Calculated properties

Pca2_1 Hf$_{0.5}$Zr$_{0.5}$O$_2$ (011) slab in vacuum (8 cation layers), polar axis c, Hf and Zr in alternate planes, at -1.5% biaxial strain, bare, faces named by its polarization as cut / HSE06 on r2SCAN+rVV10 geometries (remark: not checked against measurements; the film left that phase as it relaxed, and what it became depends on the search) / surface excess energy per unit area, averaged over both sides and referenced to the equally strained crystal: 1.198 J/m² / total energy referenced to the zero-strain bulk monoclinic phase (space group P21/c): 424.1 meV per cation / electron potential energy in vacuum outside the positive polar surface minus that outside the negative one: 0.00 eV
a free-standing (111) film of 5 cation layers cut from polar orthorhombic (Pca21) HfO2, polar axis c, in-plane lattice relaxed, with areas as cut, bare / r2SCAN+rVV10 (remark: not checked against measurements; includes the effect of the field from its faces' net charge) / slab energy in excess of the bulk crystal divided by the total area of both surfaces: 1.727 J/m² / total energy relative to the bulk m-phase (P21/c): 529.0 meV per cation
Pca2_1 ZrO$_2$ (011) slab in vacuum (8 cation layers), polar direction [001], 1×2 periodicity, OH⁻/H⁺ adsorbed on the positive/negative surface, 1 of each ion per 76 Å² cell / r2SCAN+rVV10 (remark: not checked against measurements; includes the effect of the field from its faces' net charge) / slab energy in excess of the bulk crystal and free H$_2$O at 0 K, divided by the total area of both surfaces: 1.588 J/m² / energy with respect to the bulk monoclinic (P21/c) phase and isolated H$_2$O at 0 K: 503.6 meV per cation